First-principles data

TaS (R-3m) | AM05 | lowest optical phonon at the zone centre (negative if imaginary): 121.8 cm⁻¹